DFT results

Task: estimate the rev-vdW-DF2//r2SCAN+rVV10 result for the reaction HF(g) → HF(surface, split or whole) on hydroxylated m-HfO$_2$(001) (7.6 bridging OH/nm²) after adsorption of 5.7 HF/nm² (surface area of 1.05 nm² per cell) (remark: not checked against measurements; a rebuilt layer, which a real surface needn't reach).
Answer: mean reaction energy (from zero up to this coverage) -1.37 eV and mean reaction energy (from 3.8 per nm² up to this coverage) -1.29 eV

Task: estimate the r2SCAN+rVV10 result for Sb_6/c-TaN(100) (clean surface, distorted cubic substrate) (most stable cluster geometry obtained, surface reaction not included) (remark: this method missed its lab check; the slab's magnetism may be an artefact; a soft, vacancy-free slab, unlike the real crystal).
Answer: binding energy per atom against isolated adatoms (positive if bound) 0.51 eV, binding energy per atom against free atoms (positive if bound) 3.46 eV, energy to split into adsorbed clusters of 4 and 2 atoms 0.21 eV and energy to split into adsorbed clusters of 3 and 3 atoms 0.49 eV

Q: What does HSE06 on r2SCAN geometries give for a Zn atom (bonded to 4 O; 3.91 Å from the defect) at an O vacancy (charge +2; the missing O was bonded to 1 In and 3 Zn; nearest metals Zn at 2.0 Å, Zn at 2.3 Å, In at 2.4 Å, Zn at 2.6 Å and Zn at 3.3 Å) in amorphous In-Ga-Zn-O (In:Ga:Zn = 1:1:4) (remark: such values missed their lab check; a learned potential made the glass; the sign means little, as η is near 1)?
A: The quadrupole coupling C_Q of ⁶⁷Zn is 18.6 MHz.

Task: estimate the DFT-HSE06 result for interstitial H near SiO$_2$ on Si-strained Si$_{0.5}$Ge$_{0.5}$(001) (amorphous SiO$_2$ layer, 5.6 Å away from interface 1, bonded to 1 oxygen when the charge is +1 and to 1 silicon when it is -1) (remark: one site in one model; its depth differs with its charge; this method missed its lab check).
Answer: transition level above valence band of Si0.5Ge0.5 (+1/-1) 0.45 eV, transition level below conduction band of Si0.5Ge0.5 (+1/-1) 0.29 eV, transition level above valence band of amorphous SiO2 (+1/-1) 4.78 eV and transition level below conduction band of amorphous SiO2 (+1/-1) 2.70 eV

Q: What does LAK on r2SCAN geometries give for an O atom (bonded to 1 In and 3 Zn; 3.12 Å from the defect) at interstitial H (charge -1; as a hydroxyl; nearest metals Zn at 2.5 Å, Zn at 2.5 Å, Zn at 2.6 Å, In at 2.6 Å and In at 2.6 Å) in indium zinc oxide (amorphous, 1 In per 1 Zn) (remark: such values missed their lab check; a learned potential made the glass; metals trap two of the electrons, and in HSE06 such forms are almost never as stable as charge +1)?
A: The quadrupole coupling C_Q of ¹⁷O is 1.67 MHz.

Task: estimate the PBE0-D3(BJ)/SMD//B3LYP-D4 with no outer waters result for ligand substitution in water (C$_4$H$_4$O$_6$²⁻ + [La(H$_2$O)$_9$]³⁺ ⇌ [La(C$_4$H$_4$O$_6$)(H$_2$O)$_7$]⁺ + 2 H$_2$O) (ligand, in any protonation state: L-tartrate) (remark: the same calculation in ωB97M-V/SMD missed its lab check; the method's mean absolute error on like measurements is 8.8 log units).
Answer: log10 of the binding constant at 25 °C 8.4

Task: estimate the r2SCAN+rVV10//rev-vdW-DF2 result for the NH$_3$* + I* -> NH$_2$* + HI* step on the Al-terminated θ-CuAl$_2$(001) slab (remark: the same calculation in rev-vdW-DF2 missed its lab check; the barrier may be too low, as DFT didn't follow the whole path; a lower minimum lies just before the saddle).
Answer: activation barrier from the separately adsorbed reactants 2.10 eV

Task: estimate the LDA on r2SCAN+rVV10 geometries result for a free-standing (011) film of 4 cation layers cut from polar orthorhombic (Pca21) Hf0.5Zr0.5O2 (polar axis c, Hf and Zr in alternate planes, 1×2 cell, with 1 × (O²⁻ added on the positive face and O²⁻ taken off on the negative face) per 75 Å² cell, faces named by its polarization as cut) (remark: not checked against measurements).
Answer: energy of the crystal that it was cut from relative to the bulk monoclinic (P21/c) phase 43.3 meV per cation

Task: estimate the DFT-r2SCAN result for host Ga-O bond close to the interface of an amorphous HfO$_2$ film on amorphous InGaZn$_4$O$_7$ (2.1 Å into the amorphous InGaZn4O7 from interface 1, total charge 0, reaction: Ga-O + H2 → Ga-H + H-O) (remark: one path at one site in one model; the products have a lower arrangement; only H's modes are counted; not checked against measurements).
Answer: zero-point correction to the forward barrier (with hydrogen) -0.062 eV, zero-point correction to the forward barrier (with deuterium) -0.044 eV, zero-point correction to the reverse barrier (with hydrogen) -0.115 eV, zero-point correction to the reverse barrier (with deuterium) -0.081 eV, zero-point correction to the reaction energy (with hydrogen) 0.053 eV and zero-point correction to the reaction energy (with deuterium) 0.037 eV

Task: estimate the PBEsol (partly with r2SCAN force constants) + T-matrix and Boltzmann transport result for Hf replacing Ga in GaInZnO$_4$ (R3m) (ordered model, q = +1, n$_{def}$ = 1×10²⁰ cm⁻³, without phonon-carrier scattering) (remark: the same calculation in r2SCAN missed its lab check on dopants that give free carriers; the defect's scattering is probably a little low; the real, disordered material conducts heat much less well).
Answer: lattice thermal conductivity at 300 K (perpendicular to c) 21.4 W/(m K) and lattice thermal conductivity at 300 K (along c) 16.6 W/(m K)

Q: What does DFT-HSE06 give for interstitial N in a stack of monoclinic HfO2(010) between W(110) electrodes with 5.6 more O per nm² (1.7 Å from the outermost electrode layer at interface 1, areal density 9.4×10¹³ cm⁻²) (remark: one site in one model; the defect moves or rebonds away from this site; only its sign was checked against measurements)?
A: The shift of the electron barrier (positive if the effective work function rises) is 0.11 eV.

Q: What does DFT-PBEsol give for polar Pca2₁ HfO$_2$ containing Ba on 3.12% of cation sites together with compensating O-site vacancies on 1.56% of O sites (single-domain (001) epitaxial film at -2% in-plane biaxial strain, single Hf$_{31}$BaO$_{63}$ SQS, 1 ∥ long axis, 3 ∥ polarization defined relative to the fluorite phase) (remark: not checked against measurements)?
A: The elastic constant C11 is 432 GPa, the elastic constant C22 is 367 GPa, the elastic constant C33 is 391 GPa, the elastic constant C23 is 137 GPa, the elastic constant C13 is 136 GPa and the elastic constant C12 is 184 GPa.

Task: estimate the transition-state theory on HSE06-D3(BJ)//r2SCAN+rVV10 result for the reaction N-H* + GaMe3 → N-GaMe2* + CH4 (first ligand exchange) on Si(100)-(2×1), with one NH2 and one H on each dimer, and every NH2 on the same side of the row (1.18 nm² cell) (remark: r2SCAN+rVV10 missed its lab check on barriers).
Answer: log10 of the rate constant of crossing the barrier in s⁻¹ (from the adsorbed state, 300 °C) 3.4 and log10 of the rate constant of crossing the barrier in s⁻¹ (from the adsorbed state, 400 °C) 5.0

Task: estimate the optB86b-vdW result for a parallel bilayer of PtS2 on GaS midway between AbbA BcA and AbbA CaB stacking (stacking written from the bottom layer up, anion sites capitalized, lattice mismatch fully accommodated by strain) (remark: not checked against measurements).
Answer: electrostatic potential step (vacuum above minus below) -143.8 mV

Q: What does ωB97M-V//ωB97X-D3(BJ) give for the gas-phase release of a singly charged oxygen cation from AsOCl⁺ to form AsCl (remark: not checked against measurements)?
A: The dissociation energy at 0 K is 8.25 eV.

Task: estimate the r2SCAN with HSE06 band edges result for interstitial Fe in α-Al$_2$O$_3$ (best-case growth conditions for incorporation, μ_Fe = 0 eV with the elemental standard state as zero) (remark: a lower state may be missing; not checked against measurements).
Answer: formation energy with Fermi level in mid gap 5.48 eV

Task: estimate the PBE0-D3(BJ) result for the gas-phase reaction Si(iBu)(NMe2)3 → SiH(NMe2)3 + Me2C=CH2.
Answer: magnitude of the transition state's imaginary frequency 413 cm-1, C-H distance in the transition state (breaking bond) 1.900 Å, Si-C distance in the transition state (breaking bond) 2.206 Å and Si-H distance in the transition state (forming bond) 1.575 Å

Task: estimate the DFT (LDA) result for a rutile TiO$_2$ supercell (16 formula units) containing 1 oxygen vacancy and 2 Al substituting for Ti (most stable configuration found, (110)-oriented film at 50% of the strain needed to lattice-match RuO$_2$, Cm symmetry, axes of the ideal rutile cell (a ≤ b)) (remark: not checked against measurements; the rutile cell can't hold a distortion that may lower it; for one orientation of the dopants; undoped rutile TiO2 comes out much too soft; includes local shifts around the defects).
Answer: mean polar displacement of Ti along a 0.036 Å, mean polar displacement of Ti along b 0.036 Å and mean polar displacement of Ti along c 0.053 Å

Q: What does transition-state theory on r2SCAN+rVV10 give for bis(ethylcyclopentadienyl)ruthenium adsorbed on a full inhibitor layer of 2,2,6,6-tetramethyl-3,5-heptanedione (enol) (bound by Hthd → C11H19O2* + ½ H2; 1.9 per nm²), less one molecule per cell, on bare Ru(0001) (1.57 nm² cell) (remark: not checked against measurements; the inhibitors move aside, over an unknown barrier; with estimated vibrations)?
A: The Arrhenius activation energy of molecular desorption (250 °C) is 1.55 eV, the log10 of the prefactor of molecular desorption in s⁻¹ (250 °C) is 18.5, the log10 of the rate constant of molecular desorption in s⁻¹ (150 °C) is 0.0, the log10 of the rate constant of molecular desorption in s⁻¹ (250 °C) is 3.6 and the log10 of the rate constant of molecular desorption in s⁻¹ (350 °C) is 6.0.

Task: estimate the CCSD(T)//ωB97X-D3(BJ) result for the gas-phase dissociative electron attachment e⁻ + Se(SiMe3)Cl → SeCl⁻ + SiMe3 (remark: not checked against measurements).
Answer: thermochemical threshold energy at 0 K 0.95 eV

Q: What does r2SCAN ΔSCF on r2SCAN+rVV10 geometries give for an S atom (bonded to 2 Ru and Al of the surface) of adsorbed atomic S on bare RuAl(110) (coverage 1.00 per nm²) (remark: not checked against measurements)?
A: The core-level S 2p3/2 binding-energy shift (relative to S bonded to 2 H in gaseous H2S, after adding the adsorbate-free surface's work function) is -4.15 eV, the initial-state part of the S 2p3/2 shift (relative to S bonded to 2 H in gaseous H2S, after adding the adsorbate-free surface's work function) is 0.63 eV and the final-state (screening) part of the S 2p3/2 shift (relative to S bonded to 2 H in gaseous H2S, after adding the adsorbate-free surface's work function) is -4.78 eV.

Task: estimate the DFT (LDA) result for wurtzite GaN with Gd on 16.7% of the cation sites ((0001) film at -1% biaxial strain, one quasi-random Ga40Gd8N48 cell) (remark: the same calculation in r2SCAN+rVV10 missed its lab check).
Answer: optical permittivity perpendicular to c 6.21 and optical permittivity along c 6.37

Q: What does B2GP-PLYP-D3(BJ)//ωB97X-D3(BJ) give for gaseous MoCl5(AsH3)⁻ (triplet, anion of: (arsine)pentachloromolybdenum) (remark: the singlet is spin-contaminated, so the true gap is probably about twice this)?
A: The electronic energy of the singlet relative to the triplet is 0.36 eV.

Task: estimate the DFT-r2SCAN result for Ge (Fd-3m) ((111)[11-2] shear superimposed on a constant hydrostatic tensile stress of 2 GPa, other stress components relaxed, stress and strain relative to the hydrostatic state).
Answer: lowest phonon frequency (over a small supercell's wavevectors without the translations, negative if imaginary, at 24.5% shear strain) 1.96 THz

Q: What does DFT (LDA) give for a stack of MoSe2, WSe2 and WSe2 (bottom to top) in AbA BcB CbC stacking (stacking written from the bottom layer up, anion sites capitalized, lattice mismatch fully accommodated by strain) (remark: not checked against measurements; the LDA lacks long-range dispersion)?
A: The interlayer binding energy (per interface) is 13.04 meV/Å².

Q: What does RPBE give for In at the coincidence interface of Cu(111) with O-terminated α-quartz SiO2(0001) (one solute atom per 0.66 nm², matched at 4:1 surface cells, rotated by 0°, SiO2 strained by 2.8% and 2.8%) (remark: not checked against measurements; an idealized interface, with no sites tried inside the SiO2)?
A: The segregation energy from a substitutional site in bulk Cu (negative if bound) (most stable site) is -0.64 eV.

Q: What does r2SCAN+rVV10 give for H$_2$/monolayer WSe$_2$, freestanding (molecular adsorption, coverage 0.66 nm⁻²)?
A: The shortest nonbonded distance from adsorbate H to surface Se is 3.38 Å and the largest change in H-H bond length on adsorption is 0.002 Å.

Q: What does ωB97M-V//ωB97X-D3(BJ) give for the gas-phase dissociation MoCpMe⁻ → MoMe + Cp⁻ (remark: not checked against measurements)?
A: The dissociation energy at 0 K is 2.07 eV.

Task: estimate the PBE0-D3(BJ)//ωB97X-D3(BJ) result for the reaction RhO(OH)(g) + e⁻ → Rh(OH)⁻(g) + O(g) (remark: not checked against measurements; a ground state's spin is unsure).
Answer: thermochemical threshold energy at 0 K 3.09 eV

Q: What does PBEsol ΔSCF on r2SCAN geometries give for an Al interstitial in w-AlN (charge +1, atom: Al with 3 N at 1.82 to 1.91 Å and 6 Al at 2.36 to 2.49 Å, part of the defect) (remark: such values missed their lab check, which had only other elements)?
A: The core-level Al 2p binding-energy shift (relative to the perfect crystal) is -0.56 eV.

Task: estimate the PBE0-D3(BJ) on r2SCAN+rVV10 geometries result for the reaction Si-C + NH3 → Si-NH2 + H-C of one molecule with one Si-C bond in a-SiCN:H with 39 at.% H (modeled as Si$_{36}$N$_{22}$C$_{28}$H$_{54}$) (at one 1.89 Å Si–C bond selected for a low-energy product, attacked Si coordinated by 1 H, 1 N and 2 C, leaving C by 1 H and 3 Si at 90°, 110° and 146° to that bond) (remark: barely checked against measurements; the glass is a bond-switching model; probably about 0.2 eV too low, to judge by coupled cluster on molecules).
Answer: transition-state energy (relative to the free gas and the empty glass) 1.48 eV and activation barrier (from the molecule's lowest state beside the bond) 1.93 eV

Task: estimate the ωB97M-V/SMD//B3LYP-D4 result for the aqueous cleavage of the Si-O bond of SiH(OH)2-OSiH3 (a cluster model of hydrogen silsesquioxane) by F⁻ (3 further explicit waters, etchant at 1 mol/L, associative path) (remark: this method missed its lab check).
Answer: Gibbs energy of the reactant complex relative to the separated reactants (25 °C) 16.5 kJ/mol, Gibbs energy of the first transition state relative to the separated reactants (Si-F forms, 25 °C) 33.8 kJ/mol, Gibbs energy of the intermediate relative to the separated reactants (adduct, 25 °C) 23.3 kJ/mol, Gibbs energy of the second transition state relative to the separated reactants (Si-O breaks, 25 °C) 53.4 kJ/mol and Gibbs energy of the product complex relative to the separated reactants (25 °C) 34.5 kJ/mol